r2SCAN+rVV10 gives the reaction Si-N + CH3OH → Si-OCH3 + H-N of one molecule with one Si-N bond in a-SiBCN containing 8 at.% H (Si28B24N54C8H10 cell) (at one 1.79 Å bond picked as typical, with the attacked Si bonded to 4 N, and the leaving N to 3 Si at angles of 114° and 132° to the bond, at the transition state) (remark: the glass is a bond-switching model; other bonds change too; the attacked bond doesn't fully break) an imaginary frequency ω_i of the unstable mode in an otherwise rigid glass of 1325 cm-1, a d(Si–N) between the attacked and leaving atoms of 1.85 angstrom, a separation between the Si under attack and the incoming molecule's O of 2.44 angstrom, an O–H distance (O from the molecule, H the transferred atom) of 1.26 angstrom and a N···H distance (leaving atom to transferred atom) of 1.40 angstrom. r2SCAN+rVV10 gives the reaction Ti-O + NH3 → Ti-NH2 + H-O of one molecule with one Ti-O bond in a-TiSi2O6 (at one 1.79 Å bond picked as typical, with the attacked Ti bonded to 4 O, and the leaving O to 1 Si and 1 Ti at an angle of 129° to the bond, at the transition state) (remark: a learned potential made the glass; the attacked bond doesn't fully break) an imaginary frequency ω_i of the unstable mode in an otherwise rigid glass of 435 cm-1, a d(Ti–O) between the attacked and leaving atoms of 2.15 angstrom, a separation between the Ti under attack and the incoming molecule's N of 2.01 angstrom, a N–H distance (N from the molecule, H the transferred atom) of 1.51 angstrom and an O···H distance (leaving atom to transferred atom) of 1.08 angstrom. r2SCAN+rVV10 predicts that the reaction Si-H + H2 → Si-H + H2 of one molecule with one Si-H bond in amorphous SiCN:H with a hydrogen content of 21 at.% (simulation cell Si46N32C26H28) (at one 1.46 Å bond picked as typical, with the attacked Si bonded to 1 H and 3 N, and the leaving H to 1 Si, at the transition state) (remark: the glass is a bond-switching model; other bonds change too) has an imaginary frequency ω_i of the unstable mode in an otherwise rigid glass of 1122 cm-1, a d(Si–H) between the attacked and leaving atoms of 1.72 angstrom, a distance from the molecule-derived attacking H to the attacked Si site of 1.64 angstrom, an interatomic distance between the reacting molecule's attacking H and the migrating H of 1.16 angstrom and a distance of the transferred hydrogen atom from the leaving hydrogen atom of 0.95 angstrom. r2SCAN+rVV10 predicts that the reaction C=C + NH3 → C(NH2)-CH of one molecule with one C=C bond in hydrogenated a-C containing 36 atom % H (C96H54 supercell) (at one 1.35 Å bond picked for a low transition state and for a low product, with the attacked C bonded to 1 H and 2 C, and the double bond's other C to 1 H and 2 C at angles of 118° and 126° to the bond, at the transition state) (remark: the glass is a bond-switching model) has an imaginary frequency ω_i of the unstable mode in an otherwise rigid glass of 1003 cm-1, a distance from the attacked C to the double bond's other C of 1.53 Å, a separation between the C under attack and the incoming molecule's N of 1.55 angstrom, a N–H distance (N from the molecule, H the transferred atom) of 1.15 angstrom and a distance from the double bond's other C to the transferred H of 1.71 Å. r2SCAN+rVV10 gives the reaction Si-CH3 + CH3OH → Si-OCH3 + CH4 of one molecule with one Si-CH3 bond in porous organosilicate glass (SiCOH) with two methyl groups to three Si (modelled as Si27C18O45H54) (at one 1.84 Å bond picked as typical, with the attacked Si bonded to 3 O and 1 C, and the leaving C to 3 H and 1 Si at angles of 109°, 111° and 112° to the bond, at the transition state) (remark: the glass is a bond-switching model) an imaginary frequency ω_i of the unstable mode in an otherwise rigid glass of 1119 cm-1, a d(Si–C) between the attacked and leaving atoms of 2.20 angstrom, a separation between the Si under attack and the incoming molecule's O of 1.81 angstrom, an O–H distance (O from the molecule, H the transferred atom) of 1.16 angstrom and a C···H distance (leaving atom to transferred atom) of 1.43 angstrom. r2SCAN+rVV10 gives the reaction Si-O + CH3OH → Si-OCH3 + H-O of one molecule with one Si-O bond in amorphous SiOC (9 at.% C, no H, modeled as Si42C10O64) (at one 1.67 Å bond picked as typical, with the attacked Si bonded to 3 O and 1 C, and the leaving O to 2 Si at an angle of 131° to the bond, at the transition state) (remark: the glass is a bond-switching model) an imaginary frequency ω_i of the unstable mode in an otherwise rigid glass of 489 cm-1, a d(Si–O) between the attacked and leaving atoms of 2.04 angstrom, a separation between the Si under attack and the incoming molecule's O of 1.86 angstrom, an O–H distance (O from the molecule, H the transferred atom) of 1.22 angstrom and an O···H distance (leaving atom to transferred atom) of 1.14 angstrom. r2SCAN+rVV10 predicts that the reaction Hf-O + H2 → Hf-H + H-O of one molecule with one Hf-O bond in a-Hf2Si2O5N2 (at one 2.21 Å bond picked for a low transition state, with the attacked Hf bonded to 6 O, and the leaving O to 3 Hf at angles of 99° and 137° to the bond, at the transition state) (remark: a learned potential made the glass; other bonds change too; the attacked bond doesn't fully break; a higher saddle may lie on the way) has an imaginary frequency ω_i of the unstable mode in an otherwise rigid glass of 679 cm-1, a d(Hf–O) between the attacked and leaving atoms of 2.76 angstrom, a distance from the molecule-derived attacking H to the attacked Hf site of 1.97 angstrom, an interatomic distance between the reacting molecule's attacking H and the migrating H of 1.01 angstrom and an O···H distance (leaving atom to transferred atom) of 1.24 angstrom. r2SCAN+rVV10 predicts that the reaction Ge-S + H2S → Ge-SH + H-S of one molecule with one Ge-S bond in a-GeS2 (at one 2.15 Å bond picked for a low transition state, with the attacked Ge bonded to 3 S, and the leaving S to 2 Ge at an angle of 105° to the bond, at the transition state) (remark: a learned potential made the glass; the attacked bond doesn't fully break) has an imaginary frequency ω_i of the unstable mode in an otherwise rigid glass of 902 cm-1, a d(Ge–S) between the attacked and leaving atoms of 2.34 angstrom, a separation between the Ge under attack and the incoming molecule's S of 2.31 angstrom, a S–H distance (S from the molecule, H the transferred atom) of 1.76 angstrom and a S···H distance (leaving atom to transferred atom) of 1.60 angstrom. r2SCAN+rVV10 predicts that the reaction P-O + CH3OH → P-OCH3 + H-O of one molecule with one P-O bond in Si28B6P4O75 model of BPSG with three B and two P for every 14 Si (at one 1.57 Å bond picked as typical, with the attacked P bonded to 4 O, and the leaving O to 1 P and 1 Si at an angle of 123° to the bond, at the transition state) (remark: the glass is a bond-switching model) has an imaginary frequency ω_i of the unstable mode in an otherwise rigid glass of 576 cm-1, a d(P–O) between the attacked and leaving atoms of 1.93 angstrom, a separation between the P under attack and the incoming molecule's O of 1.78 angstrom, an O–H distance (O from the molecule, H the transferred atom) of 1.12 angstrom and an O···H distance (leaving atom to transferred atom) of 1.29 angstrom. r2SCAN+rVV10 predicts that the reaction Si-C + H2S → Si-SH + H-C of one molecule with one Si-C bond in amorphous SiOCN with 11% H (modelled as Si40O40N18C10H14) (at one 1.88 Å bond picked as typical, with the attacked Si bonded to 2 O, 1 N and 1 C, and the leaving C to 4 Si at angles of 105°, 111° and 122° to the bond, at the transition state) (remark: the glass is a bond-switching model) has an imaginary frequency ω_i of the unstable mode in an otherwise rigid glass of 332 cm-1, a d(Si–C) between the attacked and leaving atoms of 2.14 angstrom, a separation between the Si under attack and the incoming molecule's S of 2.44 angstrom, a S–H distance (S from the molecule, H the transferred atom) of 1.81 angstrom and a C···H distance (leaving atom to transferred atom) of 1.23 angstrom.